Crystal  Space group  System  Functional  Remark  Result
4H-SiC  -  Sc atom occupying a Si lattice site, 4H polytype, charge 0, spin 1/2, on the quasi-cubic site of Si, about Cs symmetry, nucleus: Sc with 4 C at 2.10 to 2.16 Å, part of the defect, 2.16 Å from the atom with the most spin  r2SCAN on HSE06 geometries  transition-metal guests' couplings missed their lab check  a_iso(⁴⁵Sc) 27.5 MHz; anisotropic hyperfine constant b of ⁴⁵Sc (A∥ = a + 2b) 29.2 MHz
hafnium zirconium oxide (HfZrO₄)  P2₁, #4  Ag atom occupying a Zr lattice site, an ordered alloy  DD-RSH-CAM  less sure for a partly filled d or f shell  transition level (+/-) above Ev 1.94 eV; transition level (+/-) below Ec 4.78 eV; double acceptor level (-/2-) above Ev 2.07 eV; double acceptor level (-/2-) below Ec 4.65 eV; triple acceptor level (2-/3-) above Ev 3.26 eV; triple acceptor level (2-/3-) below Ec 3.46 eV
amorphous Ga2O3  -  Ga atom (bonded to 5 O; 2.84 Å from the defect) at interstitial H (charge -1; as a hydroxyl; nearest metals Ga at 2.5 Å, Ga at 2.5 Å, Ga at 2.8 Å, Ga at 2.9 Å and Ga at 3.1 Å)  HSE06 on r2SCAN geometries  such values missed their lab check; a learned potential made the glass; metals trap two of the electrons  NQCC C_Q for Ga-71 -18.5 MHz
NH₂NH coadsorbed with EtCp on Mo(110) (EtCp preadsorbed at 2.3 nm⁻²)  -  1.75 nm² cell  rev-vdW-DF2  -  q_Bader(ads) -0.52 e; work function change upon adsorption, ΔΦ -0.13 eV; largest harmonic frequency of the adsorbed species 3341 cm⁻¹
bare GaN(10-10)  -  band of the antisymmetric C-H stretch of CH3 bonded to N (the 2nd highest in wavenumber of 3 such; 12 modes per cell) at the reacting site after the step Hf(NMe2)4 → Hf(NMe2)3* + NMe2*, 1.0 nm² cell  DFT (PBEsol)  not checked against measurements; the product may have lower forms  absolute IR intensity A per cell (E-field perpendicular to the surface) 56 km/mol
HfO₂ (amorphous) on WSe₂ (monolayer)  -  W atom (bonded to 5 Se at 2.49 to 2.53 Å and 2 W at 3.09 to 3.11 Å; 2.5 Å from the defect's centre; 3.1 Å into the monolayer WSe2 from the other interface) at a Se vacancy (charge 0; 1.6 Å into the monolayer WSe2 from the interface) in a stack  PBEsol ΔSCF on HSE06+D3(BJ) geometries  atoms' shifts narrowly missed their lab check; one small model of the interface  W 4f BE shift with respect to the mean line of pristine 1L WSe₂ 0.07 eV; initial-state part of the W 4f shift (relative to the mean line inside the monolayer WSe2 without the defect) 0.13 eV; final-state (screening) part of the W 4f shift (relative to the mean line inside the monolayer WSe2 without the defect) -0.06 eV
α-cristobalite SiO₂(101) surface with 4.9 single silanol groups per nm²  -  band of the Si-O stretch of OH bonded to Si (mixed with the bend of OH bonded to Si; motion of the slab's own bonds; 5 modes per cell) at the reacting site before the step Y-O-H* + HfCl4 → Y-O-HfCl3* + HCl (earlier: YCp3 binds at O-H and loses Cp as CpH, then H2O replaces the grafted group's Cp with OH, releasing CpH (twice)), 1.6 nm² cell  r2SCAN+rVV10  one OH had gained or lost an atom beforehand, which the equation doesn't show  average interatomic distance in the bonds that stretch 1.631 Å
single H atom adsorbed on monolayer 1T-PtS₂  -  -  HSE06+D3(BJ)//r2SCAN+rVV10  not checked against measurements  adsorption energy relative to the free atom (negative = bound) -1.527 eV
clean iridium (111) surface  -  ordered monolayer of the thiol C12H23F3S (R-SH → RS* + ½ H2, R = 12,12,12-trifluorododecyl), 3.93 molecules per nm², 1 per cell  optB88-vdW on rev-vdW-DF2 geometries  this kind of calculation missed its lab check; such changes were mostly too negative; noisy by about 0.05 eV  work-function modification Δϕ due to the coating -0.79 eV
pristine Ru(0001)  -  band of the C-O stretch of CO bonded to W (the lower in wavenumber of 2 such; 2 modes per cell) at the reacting site after the step W(CO)6 → W(CO)5* + CO*, 1.0 nm² cell  r2SCAN+rVV10  such values missed their lab check in r2SCAN+rVV10; the product may have lower forms  ω_harm (lowest mode of the band) 2040 cm⁻¹; ω_harm (highest mode of the band) 2057 cm⁻¹
Ir₄Si₅ deposition via 4 IrF₆(g) + 10 SiH₄(g) → Ir₄Si₅(s) + 5 SiF₄(g) + 18 H₂(g) + 4 HF(g)  -  -  CCSD(T) with measured sublimation enthalpies and rev-vdW-DF2's formation energy of the solid  -  ΔHr at 298 K -66.30 eV
bilayer of GaSe-type GaInS2 (S-In-Ga-S from the bottom) on SnS2 sliding from AbC AccA to AbC BaaB stacking  -  sites lettered from the bottom, anions in capitals, strained to a common lattice  r2SCAN+rVV10  not checked against measurements  unit-cell parameter 3.682 Å; equi-biaxial in-plane strain ε∥ in SnS₂ 0.74 %; biaxial strain of the GaSe-type GaInS2 (S-In-Ga-S from the bottom) layer -0.74 %; magnitude of the electrostatic potential step across a lone GaSe-type GaInS2 layer on this lattice 0.437 V; change in the electrostatic potential jump, upper minus lower vacuum -22.7 mV; switchable out-of-plane polarization P_2D (half the absolute change in dipole per area) 0.101 pC/m
NO on θ-CuAl₂(101), Al/Cu termination  -  -  detailed balance with unit sticking on optB88-vdW//rev-vdW-DF2  the same calculation in rev-vdW-DF2 missed its lab check on binding energies  base-10 logarithm of the desorption rate constant in s⁻¹ at 200 °C -17.0; base-10 logarithm of the desorption rate constant in s⁻¹ at 300 °C -11.1; base-10 logarithm of the desorption rate constant in s⁻¹ at 400 °C -6.9
As on Si's site near the interface of SiO2 on Si0.75Ge0.25(001) strained to Si  -  1.2 Å into the amorphous SiO2 from interface 1, at a site bonded to 4 O  TASK  one site in one model; includes a wider rearrangement of the stack; the defect moves or rebonds away from this site; the same calculation in HSE06 missed its lab check  defect effective U parameter centered on charge state 0 -0.12 eV
hydroxylated monoclinic HfO₂(-111) with terminal and bridging OH densities of 2.3 and 2.3 nm⁻² respectively  -  band of the O-H stretch of OH bonded to Hf (one mode per cell) at the reacting site before the step O-H* + Si(nPr)Cl3 → O-Si(nPr)Cl2* + HCl, 1.3 nm² cell  DFT (PBEsol)  -  average interatomic distance in the bonds that stretch 0.972 Å
F/Si₀.₅Ge₀.₅(100)-(2×1) at a coverage of one F on each dimer atom  -  etch step (*Ge)(*Si)GeF2 + HF(g) → (*Ge)GeF3 + *SiH (HF breaking the Ge-Si back bond; once the site has reacted with 1 F2), at the Ge that starts bonded to F at 1.72, F at 1.78, Si at 2.40 and Ge at 2.43 Å, whose 2.40 Å bond breaks, 1.22 nm² cell  HSE06-D3(BJ)//r2SCAN+rVV10  not checked against measurements; one random arrangement of the alloy  energy of adsorption before reaction (negative = favourable) -0.42 eV; ΔE_rxn from isolated reactants to product -0.04 eV
O dangling bond (backed by one Si) with added H near the interface of SiO2 on 3C-SiC(001)  -  3.6 Å into the amorphous SiO2 from interface 1  HISS  one site in one model; its depth differs with its charge; a lower structure may be missing; the same calculation in HSE06 missed its lab check  binding energy (positive if bound) relative to a free H atom (Fermi level at the CBM of 3C-SiC) 4.59 eV
cleavage of the In–As bond by aqueous OH⁻ in the In(OH)₂(H₂O)-AsH₂ cluster model of InAs  -  1 further explicit water, etchant at 1 mol/L, hydrolysis  ωB97M-V/SMD//B3LYP-D4  this method missed its lab check; includes the metal's uptake of water; the metal may hold too few waters; with so few waters the separated reactants lie too high, so the etchant seems too reactive  E_elec(RC) rel. to isolated reactants -114.6 kJ/mol; electronic energy of the first transition state relative to the separated reactants (In-As breaks) 0.2 kJ/mol; electronic energy of the intermediate relative to the separated reactants (with the bond broken and no new group other than water on the metal) -4.6 kJ/mol; Eel(TS2, H transfer) − Eel(separated reactants) 20.1 kJ/mol; ΔE_elec of the product complex vs. separated reactants -53.3 kJ/mol
fluorinated wz-ZnO(10-10), 11.9 F nm⁻²  -  ligand transfer F* + TiBr4 → Br* + TiFBr3, which hands Br to a top Zn atom (originally bonded to 4 F and 1 O), 1.34 nm² cell  r2SCAN+rVV10  the surface is metastable, as it has a lower form  r(Br-Zn) at the TS, bond formed 2.44 Å; r(Ti-F) at the TS, bond formed 1.90 Å; r(Ti-Br) at the TS, bond broken 2.73 Å; r(F-Zn) at the TS, bond broken 2.68 Å; lower limit of the imaginary vibrational frequency at the transition state 30 cm⁻¹
H interstitial near the interface of pseudomorphic In₀.₅Ga₀.₅As with InP(001)  -  3.1 Å into the In0.5Ga0.5As from interface 1, bonded to 1 As at charge +1, bonded to 1 Ga at charge -1  hybrid DFT (HSE06)  one site in one model; one charge is only metastable; this method missed its lab check  E(+1/0) − EV, with EV of In₀.₅Ga₀.₅As 1.10 eV; (+1/0) charge transition level below the CBM of In₀.₅Ga₀.₅As -0.59 eV; E(+1/0) − EV, with EV of InP 1.57 eV; (+1/0) charge transition level below the CBM of InP -0.25 eV
β-Si3N4  P63/m  Cd on Si's site, charge 0, spin 1, about Cs symmetry, nucleus: Cd with 4 N at 2.03 to 2.13 Å, part of the defect, 2.1 Å from the atom with the most spin  hybrid DFT (HSE06)  the isotropic part lacks core polarization  cadmium-111 principal hyperfine constant smallest in magnitude 115 MHz; second-largest-magnitude principal value of the ¹¹¹Cd hyperfine tensor 132 MHz; principal component of the ¹¹¹Cd A tensor largest in absolute value 140 MHz
the reaction SiH2Br* → SiHBr* + H* on Sc/Si-terminated ScSi(010) (axes c < a < b)  -  -  harmonic transition-state theory on optB88-vdW//rev-vdW-DF2  the same calculation in rev-vdW-DF2 missed its lab check on barriers; a bond is so stretched that an adsorbate may be little more than its pieces; the saddle has no imaginary mode on a rigid slab  log10 of the forward rate constant in s⁻¹ at 200 °C 5.9; log10 of the forward rate constant in s⁻¹ at 300 °C 7.2; log10 of the forward rate constant in s⁻¹ at 400 °C 8.0
thermal ALD of Cu on Cu(111) from Cu(P(CH3)3)(acac), then N2H4  -  doses: 10 Pa for 2 s then 100 Pa for 10 s, with 5 s purges, acac: acetylacetonate  a mean-field microkinetic model on optB88-vdW//rev-vdW-DF2 (worse than guessing on published processes)  this model missed its lab check; the model has no sink for the precursor's carbon, so any that stays limits growth; self-limited growth; not yet steady; growth that counts as self-limited may still rise with the dose  net Cu growth per cycle at 200 °C 0.28 atoms/nm²
amorphous oxide with a metal composition of In:Ga:Zn = 1:2:1  -  18 Zn atoms, defect-free, quenched sample 8  DFT (r2SCAN)  not checked against measurements; a learned potential made the glass  initial-state ΔBE(Zn 1s), avg. of the 14 atoms bonded to 4 O vs. avg. of all Zn 0.00 eV; initial-state ΔBE(Zn 1s), avg. of the 3 atoms bonded to 5 O vs. avg. of all Zn -0.05 eV
In-Zn-O in the amorphous phase (In:Zn at. ratio 1:1)  -  O atom (bonded to 1 In and 3 Zn; 2.99 Å from the defect) at an O vacancy holding two H (charge +2; as one H on metal and a hydroxyl; the missing O was bonded to 2 In and 2 Zn; nearest metals Zn at 1.9 Å, In at 2.1 Å, Zn at 2.6 Å, In at 3.0 Å and In at 3.6 Å)  HSE06 on r2SCAN geometries  such values missed their lab check; a learned potential made the glass; the sign means little, as η is near 1  electric quadrupole coupling constant C_Q of the O-17 nucleus -2.55 MHz
interstitial O near the interface of HfO₂/SiO₂ on Si(110)  -  0.7 Å into the amorphous SiO2 from interface 1, the upper (110) face of Si against SiO2, bonded to 2 Si at charge 0, bonded to 2 Si at charge -2  hybrid DFT (HSE06)  one site in one model; one charge is only metastable; its rebonding leaves an atom further out short of a bond; the defect moves or rebonds away from this site; its depth differs with its charge; this method missed its lab check; includes rebonding  vertical trap level ET − EV(Si) for charge -1 → 0 0.43 eV; E(q = 0, geometry of q = -1) − E(q = 0, relaxed geometry) 3.62 eV; mass-weighted structural difference between the equilibrium geometries in charge states 0 and -1 15.5 amu^½ Å
tetragonal (P42/nmc) HfO2 with Y on 6.25% of the cation sites and compensating vacancies on 1.56% of the O sites  -  clamped to the polar phase's (111) plane at +2% biaxial strain, in its own lowest orientation, one quasi-random Hf30Y2O63 cell  DFT (PBEsol)  the same calculation in r2SCAN+rVV10 missed its lab check; the tetragonal cell is distorted, and is tetragonal only on average  total energy difference with respect to the Pca2_1 ferroelectric film 9.0 meV per formula unit
cubic diamond (C)  -  Sn–vacancy pair, charge -1, spin 1/2, about C2h symmetry, nucleus: C with 4 C at 1.52 to 1.55 Å, 2.41 Å from the atom with the most spin, mean of 4 alike  hybrid DFT (HSE06)  -  smallest-magnitude principal value of the ¹³C hyperfine tensor 5.28 MHz; ¹³C hyperfine principal value A2 (intermediate in magnitude) 5.40 MHz; principal ¹³C hyperfine coupling constant of largest magnitude 10.2 MHz; part of the ¹³C hyperfine constant a_iso due to core-electron spin polarization -1.47 MHz
gaseous Ti(SiCl3)Cl3  -  name: trichloro(trichlorosilyl)titanium  binary-encounter-Bethe (BEB) theory on G0W0 levels//ωB97X-D3(BJ)  not checked against measurements  kiz (Maxwellian, Te = 2 eV) 4.3e-16 m³/s; kiz (Maxwellian, Te = 3 eV) 4.4e-15 m³/s; kiz (Maxwellian, Te = 5 eV) 3.3e-14 m³/s; kiz (Maxwellian, Te = 10 eV) 1.8e-13 m³/s
amorphous oxide with a metal composition of In:Ga:Zn = 2:3:1  -  Ga atom (bonded to 6 O at 1.92 to 2.26 Å), defect-free, quenched sample 4  r2SCAN with semicore states  such values missed their lab check; a learned potential made the glass; the sign means little, as η is near 1  NQCC C_Q for Ga-71 12.3 MHz
an intermediate of the gas-phase ligand exchange Pt(CH2CHCH2)2 + BH3 → PtH(CH2CHCH2) + BH2CH2CHCH2  -  singlet, with both the old and the new bonds  r2SCAN-D4//ωB97X-D3(BJ)  not checked against measurements  enthalpy change from the free reactants at 298 K -117.5 kJ/mol
O vacancy near the amorphous La₂O₃/amorphous HfO₂ interface  -  5.7 Å into the amorphous La2O3 from interface 1, at a site bonded to 4 La  HISS  one site in one model; a metastable level in HSE06; the glass itself may hold the carrier; a nearby site is lower; a lower state of another sort isn't counted; not converged with the cell's size; the same calculation in HSE06 missed its lab check  thermodynamic charge-state transition energy (+1/0) measured from the valence band top of amorphous La₂O₃ 4.63 eV